First-principles data

We ran LAK on Al on Hf's site in a stack of amorphous HfO2 between TaN(001) electrodes with 4.8 more O per nm² (2.7 Å from the outermost atomic plane of the electrode at interface 1, coordinated by 1 N and 6 O, 8.0×10¹³ cm⁻²) (remark: one site in one model; includes a wider rearrangement of the stack; not checked against measurements) and found that its E_f at the electrode Fermi level, relative to fcc Al and hcp Hf is 1.49 eV.
When interstitial O in a stack of monoclinic HfO2(010) between Mo(110) electrodes with 5.6 more O per nm² (1.3 Å from the electrode's outer plane at interface 1, 9.4×10¹³ per cm²) is calculated with r2SCAN meta-GGA (remark: one site in one model; not checked against measurements), the E_f(EF,electrode) relative to molecular O2 is -3.90 eV.